Computed values

When the transition state of the gas-phase protolysis MoO(NH2)2Cl2 + NH3 → MoO(NH2)3Cl + HCl (singlet path, step 2 of 2) is calculated with ωB97X-D3(BJ), the Mo-Cl internuclear distance for the bond broken in going from reactants to products is 3.91 Å, the molybdenum-chlorine bond order from Mayer analysis for the bond that the reaction breaks is 0.05, the H-N internuclear distance for the bond broken in going from reactants to products is 1.46 Å, the hydrogen-nitrogen bond order from Mayer analysis for the bond that the reaction breaks is 0.26, the Mo–N distance (bond formed in the reaction) is 2.06 Å and the Mayer bond index of the Mo-N bond that the reaction creates is 0.86.